formula  symmetry  functional  result
tetragonal intermetallic Ir<sub>3</sub>In<sub>2</sub>Al  P4/mmm  TM  DOS within ~0.2 eV of E<sub>F</sub> 0.321 states/eV per atom
W2GaP  P4mm  HSE06  Debye temperature (elastic) 449.6 K
Zr2NbMo3  R-3m  PBEsol  room-temperature resistivity 15.6 uOhm cm
rhombohedral ordered ZnS<sub>0.2</sub>Se<sub>0.8</sub>  R3m  PBEsol  minimum optical phonon frequency ω<sub>min</sub> at the Γ point (imaginary modes negative) 37.88 cm⁻¹; average lattice thermal conductivity at room temperature 14.04 W/(m K); in-plane (⊥ c) lattice thermal conductivity at room temperature 14.99 W/(m K); direction-averaged lattice contribution to the thermal conductivity at room temperature with every element isotopically pure 14.62 W/(m K)